Calculated properties

PBEsol gives the band of the bend of OH bonded to Si (the highest in wavenumber of 3 such; one mode per cell) at the reacting site after the step O-SiH2I* + H2O → O-SiH2(OH)* + HI (earlier: SiH2I2 binds at O-H and loses I as HI) on α-cristobalite SiO2(101) with a single-silanol density of 4.9 nm⁻² (1.6 nm² cell) (remark: not checked against measurements; the product may have lower forms; rough, from few k-points) an infrared intensity per cell, sum of the two in-plane polarizations of 150 km/mol.